compound	case	method	remark	hafnium 4f7/2 core-electron binding energy shift (ΔCEBE) from the same level in the substrate [eV]
fluorinated monoclinic HfO2(-111), with 18.3 F per nm²	surface Hf atom (bonded to 3 O and 4 F, and to P of the adsorbate; 2.1 Å below the adsorbate-free surface's top heavy atom) beside intact adsorbed PH3, coverage 0.76 per nm²	PBEsol ΔSCF on r2SCAN+rVV10 geometries	its lab check passed, but had no case like this; the surface is metastable, as it has a lower form; a bond of the surface opens; less sure for a transition metal in a compound	0.87